{"formula": "zircon-type HoAsO4", "case": "(100) slab, 10.6 Å film", "xc": "SevenNet-l3i5 (machine-learned potential)", "E_surf [J m⁻²]": 0.53}